First-principles data

With HSE06, we obtain for Si-site Zn near the a-SiO2/a-InGaZnO4 interface (z = 1.1 Å into a-SiO2 (z = 0 at interface 1), bonding neighbors: 4 O) (remark: one site in one model; a metastable level; includes a wider rearrangement of the stack; involves a charge at which the stack's own anions bond to each other; not converged with the cell's size; this method missed its lab check) an E_t − E_v (0/-1), a-InGaZnO4 of 1.35 eV, a depth of the (0/-1) defect level below the conduction band edge of amorphous InGaZnO4 of 1.27 eV, an E_t − E_v (0/-1), a-SiO2 of 1.80 eV and a depth of the (0/-1) defect level below the conduction band edge of amorphous SiO2 of 5.67 eV.
With TASK, we obtain for Hf-site Zn near the a-HfO2/a-InGaZnO4 interface (z = 5.5 Å into a-HfO2 (z = 0 at interface 2), bonding neighbors: 7 O) (remark: one site in one model; a metastable level in HSE06; the same calculation in HSE06 missed its lab check) an E_t − E_v (-1/-2), a-InGaZnO4 of 0.61 eV.
With HSE06, we obtain for Ga-site Al near the a-Al2O3/a-InGaZnO4 interface (z = 1.1 Å into a-InGaZnO4 (z = 0 at interface 1), bonding neighbors: 4 O) (remark: one site in one model; the glass itself may hold the carrier; this method missed its lab check) an E_t − E_v (+1/0), a-InGaZnO4 of 0.97 eV, a depth of the (+1/0) defect level below the conduction band edge of amorphous InGaZnO4 of 1.65 eV, an E_t − E_v (+1/0), a-Al2O3 of 0.57 eV and a depth of the (+1/0) defect level below the conduction band edge of amorphous Al2O3 of 4.86 eV.